With GGA-PBEsol, we obtain for a (0001) film of Pt2Ni (about 13 Å thick ({111} on the underlying cubic axes)) a vacuum work function of 5.53 eV.